First-principles data

r2SCAN on PBEsol geometries gives randomly distributed substitutional Cl on W sites in W (wolfram) (Im-3m, No. 229) (6.0 for every 100 atomic sites of the perfect crystal) (remark: many defects may have changed form on relaxing) an approximate W share of the projected DOS at the Fermi level of 98 % and an approximate Cl share of the projected DOS at the Fermi level of 2 %.